- CdSnSiO5 (C2/c), -1.6% uniaxial strain along [001]: HSE06 computed Eg^dir 4.284 eV
- ordered Na2S0.5Se0.5 (P4/mmm, No. 123): LDA computed Eg^dir 2.204 eV
- AgAuAl2O4 (P-6m2): sX-LDA computed Eg^dir 3.425 eV
- ordered Mg0.25Cd0.75F2 (Immm, No. 71): TM computed Eg^dir 3.619 eV
- InScY2N4 (Pmm2, No. 25), -2.4% uniaxial strain along [001]: AK13 computed Eg^dir 1.419 eV
- Zn2MgTe3 (P3m1, No. 156): RS-DDH computed Eg^dir 2.304 eV
- ordered Hg0.25Zn0.75Te (P3m1, No. 156): DD-RSH-CAM computed Eg^dir 1.459 eV
- CdZnBe2S4 (Pm, No. 6), on the lattice of Be2ZnCdSe4: HSE06 computed Eg^dir 3.079 eV
- BiMg2Na3O6 (C2/m, No. 12): r2SCAN computed Eg^dir 2.788 eV
- thortveitite-type Sc2Si2O7: optB86b-vdW computed Eg^dir 4.565 eV
- Li2SnN2 (P-3m1): DD-RSH-CAM computed Eg^dir 3.712 eV
- VScBa2O6 (Fm-3m, No. 225): DSH computed Eg^dir 3.499 eV
- CuSrTeF (P4/nmm, No. 129), +1.2% uniaxial strain along [100]: r2SCAN computed Eg^dir 1.753 eV
- K2Li2PtO4 (C2/m), +1% uniaxial strain along [001], other dimensions held: mBJ computed Eg^dir 2.405 eV
- ordered In0.25Al0.75P (P-4m2, No. 115), at 2 GPa: evGW0@r2SCAN computed Eg^dir 2.399 eV
- ordered Sr0.5Ca0.5S2 (P2/c, No. 13): r2SCAN computed Eg^dir 2.295 eV